Calculated properties

Q: What does MACE-MPA-0 (machine-learned potential) give for a S_N center (site 1 of 3) in ZrHfCN [#156] (1 out of 9)?
A: The substitution energy is 1.71 eV.

Q: What does MACE-MPA-0 (machine-learned potential) give for a Tl_Al center (site 2 of 2) in ordered LaIn0.2Al0.8 [#123] (1 out of 16)?
A: The substitution energy is -0.06 eV.

Task: estimate the BEEF-vdW result for a Mg_In center (next to 1 As and 3 Sb) in ordered In0.5Al0.5As0.5Sb0.5 [#156] (1 out of 8).
Answer: substitution energy -0.36 eV

Task: estimate the HSE result for Mg substituting for Na (5-fold site) in Na2MnP2O7 [P-1] (1 in 8).
Answer: substitution energy 1.68 eV